Compound	System	Functional	Remark	Core-level Hf 4f7/2 binding energy (from the vacuum level of the adsorbate-free surface, calibrated to one measured line) [eV]
hydroxylated monoclinic HfO2(-111), with 2.3 terminal OH and 2.3 bridging OH per nm²	surface Hf atom (bonded to 6 O, and to F of the adsorbate; 1.9 Å below the adsorbate-free surface's top heavy atom; one of 2 alike) beside intact adsorbed octafluorocyclobutane, coverage 0.76 per nm²	PBEsol ΔSCF on r2SCAN+rVV10 geometries	its lab check passed, but had no case like this; its calibration, in a metal, may not carry over; less sure for a transition metal in a compound	21.17